Computed values

* a-Al₂O₃ (7.2 OH/nm²), reaction OH* + BuCCH → C6H9* + H2O (BuCCH = 1-hexyne), surface cell area 1.11 nm², p = 10 Pa: transition-state theory on HSE06-D3(BJ)//r2SCAN+rVV10 (remark: r2SCAN+rVV10 missed its lab check on sticking probabilities; includes a surface proton's move; one patch of a glass that a learned potential made; the slab has a lower form) log10 of the net rate per site in s⁻¹ at 150 °C, ignoring competing reactions -10.9, log10 of the net rate per site in s⁻¹ at 250 °C, ignoring competing reactions -8.4, log10 of the net rate per site in s⁻¹ at 350 °C, ignoring competing reactions -6.7, log10 of the net rate per site in s⁻¹ at 450 °C, ignoring competing reactions -5.5
* amorphous TiO2 with 4.1 OH per nm², reaction C6H6N* + H* → aniline at a full inhibitor layer of aniline (bound by aniline + OH* → C6H6N* + H2O; 2.7 per nm²), 1.46 nm² cell: HSE06-D3(BJ)//r2SCAN+rVV10 (remark: r2SCAN+rVV10 missed its lab check on layers' densities and losses; one patch of a glass that a learned potential made) activation energy barrier 0.60 eV, energy of reaction to the adsorbed products -0.29 eV, reaction energy with products at infinite separation 1.33 eV, by-product desorption energy 1.62 eV
* 5-atom Au cluster on the bare, p(2×2)-reconstructed Si(100) surface with buckled dimers, lowest-energy structure found, unreacted with the surface: PBEsol (remark: the same calculation in r2SCAN+rVV10 missed its lab check; rests on an intact structure that is metastable against reacting with the surface) fragmentation energy into adsorbed clusters of 3 and 2 atoms 0.79 eV
* C [Fd-3m], interstitial Si: HSE06 (remark: a lower state may be missing; not converged with the cell's size; the host's gap may be too narrow; this method missed its lab check) (0/+) charge transition level above the VBM 1.29 eV, (0/+) charge transition level below the CBM 4.01 eV, (-/0) charge transition level above the VBM 2.93 eV, (-/0) charge transition level below the CBM 2.36 eV
* AlN(101̄0) slab with a single H adsorbed on every top-layer N and a single NH₂ on every top-layer Al, band of the C-H stretch of CH3 bonded to N (the highest in wavenumber of 3 such; one mode per cell) at the reacting site after the step N-H* + Hf(NEtMe)4 → N-Hf(NEtMe)3* + HNEtMe, cell area 0.9 nm²: PBEsol (remark: not checked against measurements; the product may have lower forms) integrated IR absorption intensity per cell, polarised along the surface normal 1.2 km/mol
* perovskite SrTiO₃ with 1 Ti replaced by Al and 1 O by F in a supercell of 8 formula units, most favorable arrangement found, cell and ions relaxed, space group P1, referred to pseudo-cubic axes a ≤ b ≤ c: LDA (remark: the same calculation in PBEsol on the r2SCAN+rVV10 structure missed its lab check) electronic dielectric constant along a 5.82, bb component of the electronic dielectric tensor 5.84, optical-frequency dielectric constant for E ∥ c 5.67
* InGaZnO₄ (amorphous), O atom (neighbours Ga at 1.86 Å (which has 5 O), In at 2.09 Å (5 O), In at 2.12 Å (5 O); 3.39 Å from the defect) at an O vacancy holding one H (charge -1; as H on metal; the missing O was bonded to 3 In and 1 Zn; nearest metals Zn at 1.6 Å, In at 2.0 Å, In at 2.3 Å, In at 2.5 Å and Ga at 3.6 Å): LAK on r2SCAN geometries (remark: such values missed their lab check; a learned potential made the glass; metals trap two of the electrons, and in HSE06 such forms are almost never as stable as charge +1; the sign means little, as η is near 1) nuclear quadrupole coupling constant C_Q of ¹⁷O -3.61 MHz, EFG tensor asymmetry 0.96
* gaseous ZnH(NH2), name: amidohydridozinc: binary-encounter-Bethe (BEB) theory on Hartree-Fock orbitals with an ωB97M-V threshold (remark: not checked against measurements) maximum of the total ionization cross section σ_ion(E) for electron collisions 6.03 Å², electron energy at which the ionization cross section peaks 80 eV
* gaseous SnH2(OMe)2⁺, doublet, cation of: dihydridodimethoxotin: ωB97X-D3(BJ) zero-point vibrational energy 2.578 eV
* GaN(0001), with OH on three in four of the top Ga atoms and H2O on the rest, reaction O-H* + SiMe3(NMe2) → O-SiMe3* + HNMe2 (first ligand exchange), 1.05 nm² surface cell: ωB97M-V//r2SCAN+rVV10 (remark: not checked against measurements; the polar slab has an unscreened field) E_ads of the unreacted molecule (negative = bound) -0.65 eV, ΔE_rxn from the separated reactants to the separated products -0.63 eV, reaction energy ΔE, separated reactants → adsorbed products (before desorption) -0.97 eV, product desorption energy 0.34 eV
* In-Ga-Zn oxide (amorphous, 1:2:1 metal atomic ratio), In atom (neighbours O at 2.04, 2.16 and 2.16 Å; nearest metal Ga at 2.88 Å; 1.89 Å from the defect) with the most spin in its sphere at an O vacancy (charge +1; the missing O was bonded to 1 In, 1 Ga and 1 Zn; nearest metals In at 1.9 Å, Zn at 2.0 Å, Ga at 2.6 Å, Ga at 3.7 Å and Ga at 3.9 Å): r2SCAN (remark: not checked against measurements; a learned potential made the glass; this method's Ga and In couplings were 30 to 70% too small in two measured radicals; the isotropic part lacks core polarization; this form is never the stable one in HSE06) isotropic hyperfine interaction with the indium-115 nucleus 5652 MHz, ¹¹⁵In A-tensor principal value (smallest by absolute value) 5546 MHz, ¹¹⁵In A-tensor principal value (middle by absolute value) 5547 MHz, A_max(¹¹⁵In) (hyperfine principal value of largest magnitude) 5864 MHz
* α-cristobalite SiO₂(101) with 4.9 single Si-OH groups per nm², reaction O-H* + Ru(EtCp)(dmpd) → O-Ru(dmpd)* + EtCpH (first ligand exchange; dmpd = 2,4-dimethylpentadienyl), 1.63 nm² surface cell: rev-vdW-DF2//r2SCAN+rVV10 (remark: r2SCAN+rVV10 missed its lab check on barriers) surface reaction barrier from the adsorbed reactant, E_act 1.65 eV, TS energy vs. separated reactants 0.66 eV, reverse barrier height with respect to the products in their adsorbed state 0.71 eV, energetic span δE, max(Ej − Ei) with state j after state i, desorption included 2.60 eV
* one Rh atom on free-standing pristine monolayer GaS: HSE06+rVV10 on r2SCAN+rVV10 geometries (remark: not checked against measurements; may not be converged) barrier to cross the sheet from its most stable binding site 2.72 eV
* hydrogenated amorphous SiCN with 21 atomic percent hydrogen (simulated as Si₄₆N₃₂C₂₆H₂₈), one He atom, most stable site in a single supercell, center 2.23 Å from the nearest unperturbed host atom, shortest guest–host distance d(He–H) = 2.23 Å: r2SCAN on r2SCAN+rVV10 geometries (remark: not checked against measurements; the glass is a bond-switching model) gas insertion energy E_ins (w.r.t. the free gas, negative for binding) 0.01 eV
* hydroxylated monoclinic HfO2(-111), with 2.3 terminal OH and 2.3 bridging OH per nm², band of the antisymmetric Mo-C stretch of C bonded to Mo and O (mixed with the skeletal bend at Mo bonded to five C and O; skeletal bend at C bonded to Mo and O; the lower in wavenumber of 2 such; one mode per cell) at the reacting site after the step Mo(CO)6 → Mo(CO)5* + CO, 1.3 nm² cell: PBEsol (remark: not checked against measurements; the product may have lower forms) integrated IR absorption intensity per cell, polarised along the surface normal 0.4 km/mol
* Hacac(enol)/clean MgO(100) adsorption system, adsorbed without dissociation, 0.71/nm²: r2SCAN+rVV10 (remark: at best metastable, as a reacted form is lower in r2SCAN+rVV10) minimum O-Mg distance between adsorbate O and surface Mg 2.24 angstrom, largest C-O bond length change, adsorbed minus free molecule 0.010 angstrom